Task: estimate the r2SCAN+rVV10 result for hexagonal CeYH2I4 (P-6m2).
Answer: magnetic moment at the Ce site 0.93 μB

Task: estimate the r2SCAN+rVV10 result for tetragonal sodium actinium bromide (Na5AcBr8) (I-4).
Answer: heat of formation -1.92 eV atom⁻¹

Task: estimate the r2SCAN result for orthorhombic SrCaAu4 intermetallic (Immm).
Answer: ratio of absorption cross-section to particle volume for a small sphere suspended in water at wavelengths of 400 to 700 nm 23 μm²/μm³ and ratio of absorption cross-section to particle volume for a small sphere suspended in water at wavelengths of 700 to 1350 nm 13 μm²/μm³

Q: What does r2SCAN give for orthorhombic Y3Ni6Sn5 intermetallic (Immm)?
A: The L* (CIELAB colour) is 73, the color coordinate a* is 2, the CIELAB yellow-blue coordinate b* is 2 and the CIELAB chroma is 3.

Q: What does r2SCAN give for Ni3Zn2Al (P4/mmm)?
A: The average Ni Bader charge is -0.80 e, the average Zn Bader charge is 0.23 e and the average Al Bader charge is 1.95 e.

Q: What does r2SCAN give for tetragonal neodymium cobalt antimonide (NdCoSb2) (P4/nmm)?
A: The average Nd Bader charge is 1.52 e, the average Co Bader charge is -0.23 e and the average Sb Bader charge is -0.65 e.

Q: What does r2SCAN give for rhombohedral RaAl2Sb2O7 (R32)?
A: The average Ra Bader charge is 1.74 e, the average Al Bader charge is 2.56 e, the average Sb Bader charge is 1.86 e and the average O Bader charge is -1.51 e.

Q: What does r2SCAN give for Ti8Ta (I4/mmm)?
A: The average Ti Bader charge is 0.30 e and the average Ta Bader charge is -2.17 e.